Calculated properties

crystal & system & method & remark & change in the cell's outward dipole (after the step, with any gaseous product gone, from the surface before the step) [e Å] \\
\hline
otherwise passivated Si(111):H surface & reaction CH3* + H* → CH4(g) (recombinative desorption) at two neighbouring top atoms (Si-CH3 and Si-H), 1.15 nm² cell & r2SCAN+rVV10 & a state with two lone dangling bonds may have a lower, spin-polarized form & -0.12 \\